Calculated properties

According to PET-OMAD-S (machine-learned potential), PbZnTe<sub>2</sub> (#31) (remark: doubtful: it includes the strain energy of another functional's geometry) has a formation energy of -0.20 eV/atom.
At the PBE+D3(BJ) level, NaCl-type barium telluride (under uniaxial strain of +3.6% in the [001] direction) shows a calculated smallest direct gap of 1.883 eV.
At the DFT-PBEsol level, MoRh (#166) shows a density of states within about 0.2 eV of the Fermi level of 0.892 states/eV per atom.
At the DFT (LDA) level, wurtzite indium arsenide (remark: doubtful: it includes the strain energy of another functional's geometry) shows an energy relative to the P4/mmm structure of -321.9 meV/atom.
According to DFT-PBE, Ti2P4S (P-6m2) has a formation energy of -0.12 eV/atom.
At the DFT-PBEsol level, InGa<sub>2</sub>N<sub>3</sub> (#119) (ε<sub>biax</sub> = +1% in the (001) plane) shows a lowest optical phonon at the zone centre (negative if imaginary) of 123.9 cm⁻¹.
According to r2SCAN+rVV10, zinc selenide (#129) has a calculated smallest direct gap of 2.030 eV. In experiments on ZnSe (F-43m), the band gap is 2.7 eV (p-type).
At the revPBE level, ScGaAlN3 (I4mm) (-2% biaxial strain in the (001) plane) shows a volume of 10.0 Å³/atom.
According to MACE-MPA-0 (machine-learned potential), Nb<sub>6</sub>InSn (#200) has a formation energy of -0.10 eV/atom.
At the DFT-PBEsol level, NaLiGe<sub>2</sub>Ta<sub>2</sub>O<sub>10</sub> (#5) (2 GPa) shows a longest distance from Ta to its first shell of neighbours of 2.011 Å and a change in volume of -2.543 %.
According to DFT-PBE, a sheet of BiSb3Se3Te3 (+1.2% biaxial strain in its plane) has a hole mass (harmonic mean over directions) of 0.729 m_e.
At the DFT-PBE level, ScZrCo2In (Cmmm) (at 2.5 GPa) shows a density of states within about 0.2 eV of the Fermi level of 1.058 states/eV per atom.